DFT results

Crystal & Space group & Case & Theory & Remark & Result \\
\hline
Al$_{2}$In$_{4}$P$_{3}$Sb$_{3}$ & P3m1 & -1.6% uniaxial strain along [11-20] & r²SCAN & - & a-axis length 4.319 Å; unit cell dimension c 21.22 Å; calculated density 4.760 g/cm³; average nearest-neighbor distance ⟨d$_{NN}$⟩ 2.568 Å; minimum distance from Al to its nearest neighbors 2.363 Å; longest center-to-vertex distance in the Al coordination polyhedron 2.668 Å \\
pyrite-type magnesium dioxide & - & -4.5% biaxial strain in the (001) plane & GAM & - & minimum optical phonon frequency ω$_{min}$ at the Γ point (imaginary modes negative) 213.9 1/cm \\
MoTa$_{5}$ & P$\bar{3}$m1 & - & r²SCAN & - & volume 17.6 Å^3/atom \\
BiLaNa$_{2}$Se$_{3}$S & Pm & - & r²SCAN & doubtful & average electron effective mass 0.36 m0 \\
HfAg$_{2}$Br$_{2}$Cl$_{4}$ & C2/m & - & rVV10 & - & average electron effective mass 0.65 m0 \\
Nb$_{2}$TaZrN$_{4}$ & P4mm & - & M06-SX & - & electronic DOS in a window of about ±0.2 eV centered on the Fermi energy 0.298 states/eV per atom \\
ZnCd$_{3}$STe$_{3}$ & R3m & -1.5% biaxial strain in the (11-20) plane & HSE & - & ε$_{zz}$ (z normal to the (11$\bar{2}$0) plane) 1.327 % \\
Rh$_{7}$Co & Fm$\bar{3}$m & - & PET-OMat-S (machine-learned potential) & not the ground state; without LO-TO splitting & maximum zone-center phonon frequency (no LO-TO splitting) 247 1/cm \\